- wurtzite GaN (P63mc), In on Ga's site next to interstitial F, charge 0, spin 1/2, about C1 symmetry, nucleus: Ga with 4 N at 1.91 to 1.94 Å, 1.91 Å from the atom with the most spin: PBEsol on HSE06 geometries (remark: this charge is never the stable one; the isotropic part lacks core polarization) isotropic hyperfine parameter a(⁶⁹Ga) -85.3 MHz, axial hyperfine coupling constant b of ⁶⁹Ga (with A∥ = a + 2b) 4.49 MHz